DFT results

| crystal | space group | system | theory | remark | result |
|---|---|---|---|---|---|
| gas-phase dissociation PMe → P + CH3 | - | - | PBE0-D3(BJ)//ωB97X-D3(BJ) | not checked against measurements | BDE at 0 K 2.81 eV |
| IrSi | Pnma | free-standing 0.44 nm diameter [100] nanowire, 6 atoms per repeat, as Ir3Si3 | PBEsol on rescaled r2SCAN geometries | not checked against measurements; partly reconstructed from the ideal cut | energy ΔE above the bulk crystalline phase (T = 0 K) 2.017 eV atom⁻¹; (E − E_bulk)/A at 0 K (A the nominal surface area) 2.53 J/m^2 |
| model SiOCH: methylated a-SiO2, 2.8 Si-CH3 nm⁻², 1.4 OH nm⁻² | - | reaction O-H* + MoO2Br2 → O-MoO2Br* + HBr, 1.45 nm² cell | r2SCAN+rVV10 | one patch of a glass that a learned potential made; the slab may have a lower form | dTS(H–Br) of the bond formed in the reaction 1.58 Å; dTS(Mo–O) of the bond formed in the reaction 1.99 Å; O–H separation at the saddle point for the bond that breaks 1.34 Å; Mo–Br separation at the saddle point for the bond that breaks 2.99 Å; lower limit of the transition-state imaginary frequency 442 cm-1; zero-point vibrational energy (ZPVE) correction to the transition-state energy vs separated reactants -0.12 eV |
| beta-Si3N4 | P63/m | Ge on Si's site next to O on N's site, charge 0, spin 1/2, on the N site with 3 Si at a mean 1.73 Å, about Cs symmetry, nucleus: N with 3 Si at 1.75 to 1.76 Å, 2.55 Å from the atom with the most spin | r2SCAN on HSE06 geometries | this charge is never the stable one; in a test radical the isotropic part was over 25% off the all-electron value | a_iso(¹⁴N) 8.61 MHz; axial part b of the ¹⁴N hyperfine interaction (A∥ = a_iso + 2b) 3.74 MHz |
| unsupported (110) nanosheet comprising 8 cationic layers of m-Hf0.5Zr0.5O2 (P21/c) | - | Hf and Zr in alternate planes, in-plane lattice relaxed, with areas as cut, bare | r2SCAN+rVV10 | this method missed its lab check | expansion (+) or contraction (−) of the 1–2 cation layer spacing relative to bulk (numbering starts at the outermost layer, both faces averaged) -17.5 %; expansion (+) or contraction (−) of the 2–3 cation layer spacing relative to bulk (numbering starts at the outermost layer, both faces averaged) 7.3 %; expansion (+) or contraction (−) of the 3–4 cation layer spacing relative to bulk (numbering starts at the outermost layer, both faces averaged) -5.2 %; expansion (+) or contraction (−) of the 4–5 cation layer spacing relative to bulk (numbering starts at the outermost layer, both faces averaged) 3.0 % |
| B in place of Al at the 180° domain wall on (10-10) in wurtzite AlN | - | the zigzag inversion boundary IDB*, at +4% biaxial strain across the polar axis, charge 0, one defect per 94 Å² of wall, wall moving held flat | r2SCAN on r2SCAN+rVV10 geometries | not checked against measurements | domain-wall motion barrier without the defect, for the same wall area 2.039 eV |
| aqueous cleavage of the In-O bond of In(OH)2(H2O)-OZn(OH)(H2O)2 (a cluster model of an oxide of In, Ga, Zn or Sn, such as IGZO or ITO) by oxalic acid | - | 3 further explicit waters, etchant at 1 mol/L, a path on which the metal first binds the new group | ωB97M-V/C-PCM//B3LYP-D4 | this method missed its lab check; the metal has fewer neighbors than in many solids, so may react far more easily than its film; the metal may hold too few waters; ωB97M-V's barriers on metals are below measured ones; forms with a further bridge, which can be much lower, were left out | activation free energy at 25 °C (largest rise from the reactants or any earlier minimum) 48.9 kJ/mol; log10(k_Eyring/s⁻¹) per bond at 25 °C with 1 mol/L etchant 4.2 |
| the reaction MoOCl4* → MoOCl3* + Cl* on Mo(321) | - | - | harmonic transition-state theory on optB88-vdW//rev-vdW-DF2 | the same calculation in rev-vdW-DF2 missed its lab check on barriers; it probably has a faster way to split; further bonds break past the saddle | lg(k_fwd/s⁻¹) at 200 °C 12.0; lg(k_fwd/s⁻¹) at 300 °C 12.1; lg(k_fwd/s⁻¹) at 400 °C 12.2; log10 of the backward rate constant in site⁻¹ s⁻¹ at 300 °C and unit coverages -2.5; log₁₀ of the surface reaction probability per collision from the gas phase at 300 °C 0.0 |
| Os_Pt defect in a free-standing 1T-PtSe2 monolayer | - | - | hybrid DFT (HSE06) | such sites, shapes and spins missed their lab check | N_↑ − N_↓ (q = +1) 3 μ_B; nearest-neighbor Os–Se distance in charge state +1 2.47 Å; Bader partial charge on the Os atom, cell charge +1 0.77 e; N_↑ − N_↓ (q = 0) 2 μ_B; nearest-neighbor Os–Se distance in charge state 0 2.49 Å; Bader partial charge on the Os atom, cell charge 0 0.72 e |
| anatase (TiO2) | - | Cr_Ti center, in its lowest form at each charge | hybrid DFT (HSE06) | the supercell may bias an open shell's anisotropy; not checked against measurements | change in defect formation energy at -1.5% volumetric strain under hydrostatic deformation, charge state 0 -42 meV; change in defect formation energy at +1.5% volumetric strain under hydrostatic deformation, charge state 0 37 meV; change in defect formation energy at -2% biaxial strain in the (001) plane for charge state 0 -3 meV; change in defect formation energy at +2% biaxial strain in the (001) plane for charge state 0 -14 meV; formation energy at -1% strain under [100] uniaxial stress relative to the unstrained crystal, charge state 0, energetically most favourable orientation -35 meV; formation energy at +1% strain under [100] uniaxial stress relative to the unstrained crystal, charge state 0, energetically most favourable orientation -35 meV |
| the gas-phase reaction Cr(hfac)3 + H2O → Cr(OH)(hfac)2 + Hhfac | - | hfac: hexafluoroacetylacetonato | PBE0-D3(BJ) | not checked against measurements; the saddle lies below the separated products; the barrier from the reactants' complex may be much higher | one-step activation enthalpy at 298 K relative to the separated reactants 99.0 kJ/mol; entropy of the transition state relative to the separated reactants at 298 K and 1 bar, single step -136 J/(mol K) |
| barium titanium oxide (BaTiO3) | P4mm | tetragonal perovskite structure, in shear on (010) along [100], other stresses relaxed | RPBE | in r2SCAN the structure is unstable, or nearly so, even before it's strained | shear component of the Cauchy stress at an imposed shear strain of 1.4% 1.46 GPa; shear component of the Cauchy stress at an imposed shear strain of 3.5% 3.66 GPa; shear component of the Cauchy stress at an imposed shear strain of 7% 7.24 GPa; shear component of the Cauchy stress at an imposed shear strain of 8.8% 8.92 GPa; shear component of the Cauchy stress at an imposed shear strain of 10.5% 10.4 GPa; shear component of the Cauchy stress at an imposed shear strain of 14% 12.5 GPa |
| Si0.5Ge0.5(100) surface with OH on the Si atom and H on the Ge atom of every dimer, on alternating sides of the dimer row | - | etch step (*Ge)(*GeH)(*Si)Si(OH) + HF(g) → (*Ge)(*GeH)(*Si)SiF + H2O(g) (HF replacing OH), at the Si that starts bonded to O at 1.66, Si at 2.36, Ge at 2.40 and Ge at 2.47 Å, whose 1.66 Å bond breaks, 1.22 nm² cell | HSE06-D3(BJ)//r2SCAN+rVV10 | its k-points omit Γ, so the gap may be too wide; one random arrangement of the alloy | slab LUMO energy vs. vacuum after reaction, with any gas-phase product removed -3.28 eV |
| gaseous AgS | - | name: silver monosulfide | ωB97M-V//ωB97X-D3(BJ) | - | proportion of S 3p character in the vertically ionised molecular orbital 96 %; root-mean-square (RMS) radius of the orbital from which the electron is removed in vertical ionization 1.4 Å |
| zinc selenide (ZnSe) | - | C_Se center, with the pure elements as reservoirs | hybrid DFT (HSE06) | not checked against measurements | midgap formation energy 5.82 eV; thermodynamically stable charge state at EF = E_VBM + Eg/2 -1 e; E_form at the VBM (q = 0) 6.54 eV; E_form at the VBM (q = -1) 7.03 eV; E_form at the VBM (q = -2) 8.28 eV |
| H-terminated Si(111) (one H per surface Si atom) | - | etch step (*Si)SiHCl2 + H2O(g) → *SiH + SiHCl2(OH)(g) (H2O breaking the last Si-Si back bond), 1.15 nm² cell | r2SCAN+rVV10 | - | change in the slab's outward dipole per simulation cell on going from the unreacted surface to the saddle point 0.26 e Å; Hirshfeld charge on the reacting O atom at the transition state -0.13 e; Hirshfeld charge on the reacting H atom at the transition state 0.09 e; outward surface dipole change per cell from before to after the step, with any gas-phase product removed 0.16 e Å |